DFT results

When a (100)-oriented CrRh<sub>2</sub>Te<sub>4</sub> surface in C2/m (2 Te termination above 2 Rh) is calculated with r²SCAN, the electron work function is 5.12 eV. We ran r²SCAN with HSE06 band edges on interstitial N in bixbyite In<sub>2</sub>O<sub>3</sub> in Ia-3 (under the most favorable growth conditions for the defect) (remark: further charges may be stable) and found that its formation energy with the Fermi level at midgap is 4.35 eV. When a Se vacancy in As<sub>2</sub>Se<sub>3</sub> in P-1 (Wyckoff 2i, x = 0.32, y = 0.78, z = 0.89, growth conditions giving the defect its lowest formation energy) is calculated with r²SCAN+rVV10 with HSE06 band edges (remark: further charges may be stable; From another starting structure this defect rearranged the whole cell, so a lower form exists, its energies are upper limits, and its levels may be wrong), the formation energy with the Fermi level at midgap is 0.75 eV. We ran HSE on interstitial O in wolframite-type ScTaO4 in P2/c and found that its E(0/−2) - E<sub>VBM</sub> is 2.76 eV and its E<sub>CBM</sub> - E(0/−2) is 3.06 eV. We ran r²SCAN+rVV10 on a neutral O vacancy in KBa<sub>4</sub>Sb<sub>3</sub>O in I4/mcm (oxygen-rich environment) and found that its defect formation energy without geometry optimisation is 6.48 eV and its total magnetic moment change ΔM is 0.0 μ_B. When a (010)-oriented MnN surface in Pmmn (N termination above Mn) is calculated with r²SCAN, the change in distance of the outermost N atoms from the slab midplane on relaxation is 0.06 Å. When Zn<sub>i</sub> migration in GaSb (neutral charge state) is calculated with RPA+ on HSE06's orbitals (remark: At the lowest form or the saddle a carrier is only weakly bound, and spreads over much of the supercell; HSE06's own value at that k-point differs by 0.36 eV from that with the cell's usual sampling, so the defect's levels disperse or its state differs; The program warned of gap_may_close), the E<sub>mig</sub> for diffusion in three dimensions is 1.52 eV. We ran r²SCAN with HSE06 band edges on interstitial Ba in BaY<sub>2</sub>O<sub>4</sub> in Pnma (remark: further charges may be stable) and found that its number of singly occupied orbitals in the +2 charge state is 0.00 and its number of singly occupied orbitals in the +1 charge state is 1. We ran r²SCAN+U on a neutral Co vacancy in CoTiO<sub>3</sub> in R-3 (cobalt-rich environment) and found that its E<sub>form</sub> is 3.88 eV. We ran r²SCAN with HSE06 band edges on an O vacancy in Bi<sub>10</sub>Mo<sub>3</sub>O<sub>24</sub> in C2 (Wyckoff 4c, x = 0.11, y = 0.76, z = 0.42) (remark: further charges may be stable) and found that its ZPL energy for hole capture by the +1 charge state is 2.77 eV, its reorganisation energy λ for hole capture by a centre of charge +1 is 0.89 eV, its average phonon energy for hole capture in charge state +1 is 70 meV, its crossing-point barrier for nonradiative multiphonon hole capture by the center in charge state +1 is 0.99 eV, its free-to-bound emission peak (radiative hole capture, initial q = +1) is 1.88 eV and its PL band width W(300 K) for hole capture by the +1 state is 0.63 eV. When a N dopant on an O site in AgMgVO<sub>4</sub> in Pnma (on the 8d position, fractional coordinates 0.11, 0.55, 0.68) is calculated with DD-RSH-CAM, the E(+1/0) - E<sub>VBM</sub> is 1.37 eV, the E<sub>CBM</sub> - E(+1/0) is 3.87 eV, the E(0/−1) - E<sub>VBM</sub> is 1.98 eV and the E<sub>CBM</sub> - E(0/−1) is 3.26 eV. We ran r²SCAN+rVV10 with HSE06 band edges on a Sn dopant on an As site in anorpiment (As<sub>2</sub>S<sub>3</sub>) (Wyckoff position 2i (0.06, 0.14, 0.33)) and found that its E(0/−1) - E<sub>VBM</sub> is 0.87 eV and its E<sub>CBM</sub> - E(0/−1) is 1.76 eV. We ran r²SCAN on the complex formed by a S dopant on an O site and a Sn dopant on a Ga site in beta-Ga<sub>2</sub>O<sub>3</sub> in C2/m and found that its metastable E(+3/+2) - E<sub>VBM</sub> is 0.59 eV and its metastable E(+2/+1) - E<sub>VBM</sub> is -0.10 eV. When a small electron polaron in La<sub>2</sub>Cu<sub>2</sub>O<sub>2</sub>TeS in P4mm is calculated with r²SCAN (remark: no self-trapped carrier was found), the polaron self-trapping energy is 0.00 eV. We ran r²SCAN on the (10-10) surface of Ni2Ta9S6 in P-62m (ending in TaS2 over Ta and, on the other side, ending in Ta over TaS) and found that its avg. surface energy γ<sub>s</sub> is 1.27 J/m2 and its mean direction-averaged surface stress (tensile positive) is -0.6 N/m. In the lab, HfC (Fm-3m) shows a work function of 3.4 eV. When a (111)-oriented rock-salt HfC surface in Fm-3m (a half-occupied layer of Hf termination above C) is calculated with r²SCAN, the electron work function is 2.91 eV. We ran r²SCAN with HSE06 band edges on interstitial H in AgHg2GaS4 in I-42m and found that its E(+1/0) - E<sub>VBM</sub> is 1.18 eV and its E<sub>CBM</sub> - E(+1/0) is 0.01 eV. We ran r²SCAN with HSE06 band edges on an O vacancy in krieselite (Al<sub>2</sub>GeO<sub>4</sub>F<sub>2</sub>) (Wyckoff 4c, x = 0.03, y = 0.25, z = 0.28, in the chemical potential limit that most favors the defect) (remark: further charges may be stable) and found that its E<sub>form</sub> at the VBM (q = +2) is -3.32 eV, its E<sub>form</sub> at the VBM (q = +1) is -0.80 eV and its E<sub>form</sub> at the VBM (q = 0) is 1.66 eV. When Si vacancy in Ag2SiO3 in P212121 is calculated with HSE, the E(−2/−3) - E<sub>VBM</sub> is 1.53 eV and the E<sub>CBM</sub> - E(−2/−3) is 0.49 eV. We ran r²SCAN with HSE06 band edges on a K dopant on a Ba site in BaMoO<sub>3</sub>(SeO<sub>3</sub>) in P2<sub>1</sub>/c and found that its PL FWHM (300 K, electron capture, initial charge 0) is 0.72 eV. We ran r²SCAN with HSE06 band edges on a F dopant on an O site in ordered Zr<sub>0.5</sub>Ti<sub>0.5</sub>O<sub>2</sub> in P2/c (4g (0.24, 0.08, 0.59)) (remark: further charges may be stable) and found that its E(+1/0) - E<sub>VBM</sub> is 3.90 eV and its E<sub>CBM</sub> - E(+1/0) is 0.84 eV. We ran r²SCAN on a (110)-oriented cubic perovskite CsYbF<sub>3</sub> surface (CsYbF termination above 2 F) and found that its electron work function is 1.85 eV. We ran r²SCAN on a (101)-oriented Ag<sub>2</sub>PdF<sub>4</sub> surface in I4/mmm (AgF<sub>2</sub> termination above Pd) and found that its surface energy per unit area is 0.25 J/m2. We ran r²SCAN on the (010) surface of Ga2Ge2O7 in C2/m (ending in Ga over 2 O) and found that its occupied surface-state energy relative to the VBM is 0.39 eV and its mean tensile surface stress (τ<sub>11</sub> + τ<sub>22</sub>)/2 is 0.6 N/m.